Calculated properties

With DD-r²SCAN, we obtain for interstitial O (O(i)) in alpha-Al2O3 (space group R-3c, no. 167) (spin-polarized, total moment 0 μB at charge state 0 and 1 μB at charge state -1) (remark: a lower electronic state was found; one charge is never the lowest (negative U); such values missed their lab check) a vertical photoionization energy for electron emission from charge state -1 of 7.86 eV and a vertical emission energy for radiative hole capture at charge state -1 of 2.29 eV.

Calculations on the reaction Ru(EtCp)* + O* → Ru* + cyclo[C(CH2CH3)CHCH(O)CHCH]* on Ru(10-11) with rev-vdW-DF2 (remark: this method puts whole depositions too far uphill) yield an energy change of the surface reaction, each species adsorbed on its own of 1.10 eV.